First-principles data

1. BaSrCuO3(1 0 0) slab (Pmmn), 3.7 Å film: vdW-DF2 WF 1.02 eV
2. TiSi (titanium monosilicide), slab model of the (010) surface, about 8 Å thick, with W for the outermost Ti: PBE WF 4.28 eV
3. YCI, neutral vacancy on the I sublattice (V_I) in a sheet, 24-atom cell: PBEsol (remark: doubtful) WF 4.02 eV
4. TaNiB2 (Pnma), (001) surface, 8.1 Å film: r2SCAN WF 4.87 eV
5. Ge2WCrTe6 (R3), two-dimensional crystal, 2 layers: vdW-DF-cx (remark: doubtful) WF 4.55 eV
6. NiCu2Al(1 1 0) slab (F-43m), 8.1 Å film: PBE WF 4.75 eV
7. NaCrS2 (sodium thiochromite) (P-3m1), (11-20) facet, 7.0 Å film: LDA WF 4.08 eV
8. fcc aluminium(1 1 1) slab, 6.9 Å film: WC WF 3.93 eV [observed: work function 4.3 eV (single crystal, (111) face)]